DFT results

| Crystal | Space group | Functional | Remark | Result |
|---|---|---|---|---|
| RbSe$_2$Yb | P6$_3$/mmc | PET-OMat-S (machine-learned potential) | without LO-TO splitting | highest zone-center phonon 191 cm⁻¹ |
| Cu$_2$SSe$_3$SiZn | Cc | evGW0@r2SCAN | - | calculated band gap 1.4 eV |